First-principles data

SG4 predicts that LiSr$_2$AuO$_4$ [P4/mmm] has a directionally averaged hole effective mass (harmonic mean) of 1.267 mₑ, a VRH shear modulus G of 49.85 GPa, an E$_{Hill}$ of 127.2 GPa, an elastic tensor component C$_{11}$ of 238.4 GPa and an elastic tensor component C$_{12}$ of 55.06 GPa. DFT-HSE06 predicts that RbMgCuSe$_2$ [Cmme] (remark: doubtful) has a directionally averaged hole effective mass (harmonic mean) of 1.128 mₑ. MS0 gives KN$_3$ (potassium azide) [P4/mmm] a directionally averaged hole effective mass (harmonic mean) of 2.062 mₑ. optPBE-vdW gives MgPb$_2$S$_3$ [Immm] (remark: doubtful) a directionally averaged hole effective mass (harmonic mean) of 0.286 mₑ. DFT-r2SCAN gives PoGa2S4 [I4/m] a directionally averaged hole effective mass (harmonic mean) of 0.953 mₑ. WC gives CaSr2As2 [P-3m1] a directionally averaged hole effective mass (harmonic mean) of 0.230 mₑ. DFT-PBEsol gives Ir2BiSbP2 [P21] a directionally averaged hole effective mass (harmonic mean) of 0.315 mₑ, a VRH shear modulus G of 93.30 GPa, an E$_{Hill}$ of 233.4 GPa, a Γ-point frequency of the computational cell's topmost phonon branch of 469.8 cm⁻¹, an energy of mixing ΔE$_{mix}$ (reference states: IrSbP and IrBiP, both in space group P21/c) of 8.792 meV/atom and a Poisson's ratio (Voigt–Reuss–Hill average) of 0.251. HLE17 gives BeZn$_3$STe$_3$ [R3m] a directionally averaged hole effective mass (harmonic mean) of 0.340 mₑ. DFT-r2SCAN gives In$_3$P$_2$Sb [I-4m2] a directionally averaged hole effective mass (harmonic mean) of 0.077 mₑ. BLYP predicts that CsO (cesium peroxide) [Immm] has a directionally averaged hole effective mass (harmonic mean) of 2.079 mₑ. mBJ gives AgBO2 [Cc] (remark: doubtful) a directionally averaged hole effective mass (harmonic mean) of 1.394 mₑ. DFT-PBEsol predicts that KScZr$_2$O$_6$ [Imm2] has a directionally averaged hole effective mass (harmonic mean) of 1.221 mₑ. HSE06+D3(BJ) predicts that ordered HgTe$_{0.75}$Se$_{0.25}$ [Pm] has a directionally averaged hole effective mass (harmonic mean) of 0.161 mₑ and an energy of mixing ΔE$_{mix}$ (reference states: HgSe and HgTe, both in space group Pnma) of 6.306 meV/atom. TASK gives GaVO4 [I-4] (remark: doubtful) a directionally averaged hole effective mass (harmonic mean) of 4.812 mₑ. DFT-r2SCAN gives Mg$_3$BeSe$_4$ [P-43m] a directionally averaged hole effective mass (harmonic mean) of 0.572 mₑ, a VRH shear modulus G of 23.32 GPa, an E$_{Hill}$ of 61.52 GPa, a Γ-point frequency of the computational cell's topmost phonon branch of 431.6 cm⁻¹, an energy of mixing ΔE$_{mix}$ (reference states: MgSe and BeSe, both in space group F-43m) of 46.37 meV/atom and a Poisson's ratio (Voigt–Reuss–Hill average) of 0.319. DFT-r2SCAN predicts that CuSiBiS [R3m] has a directionally averaged hole effective mass (harmonic mean) of 0.161 mₑ. DFT (LDA) gives Be$_2$Mg$_2$STe$_3$ [P-4m2] (remark: doubtful) a directionally averaged hole effective mass (harmonic mean) of 0.377 mₑ. DFT-r2SCAN predicts that PbCd$_4$SeTe$_4$ [R3m] has a directionally averaged hole effective mass (harmonic mean) of 0.360 mₑ. TASK predicts that Ag$_4$Al$_4$S$_5$O$_3$ [P1] has a directionally averaged hole effective mass (harmonic mean) of 1.040 mₑ. DFT-r2SCAN gives Au$_3$TaSe$_4$ [P-43m] a directionally averaged hole effective mass (harmonic mean) of 0.432 mₑ, a VRH shear modulus G of 16.41 GPa, an E$_{Hill}$ of 42.22 GPa, an elastic tensor component C$_{11}$ of 62.94 GPa and an elastic tensor component C$_{12}$ of 17.89 GPa. DFT-PBEsol predicts that BaSrCd$_2$O$_2$S$_2$ [P3m1] has a directionally averaged hole effective mass (harmonic mean) of 0.542 mₑ, a VRH shear modulus G of 23.11 GPa, an E$_{Hill}$ of 61.44 GPa, an elastic tensor component C$_{11}$ of 98.81 GPa and an elastic tensor component C$_{12}$ of 50.81 GPa. TASK gives BeZnTe$_2$ [I-42d] a directionally averaged hole effective mass (harmonic mean) of 0.291 mₑ. HLE17 gives InAlO$_3$ [R3m] (remark: doubtful) a directionally averaged hole effective mass (harmonic mean) of 1.871 mₑ. DFT (LDA) predicts that HfPbGe$_2$O$_8$ [Cmmm] has a directionally averaged hole effective mass (harmonic mean) of 1.530 mₑ.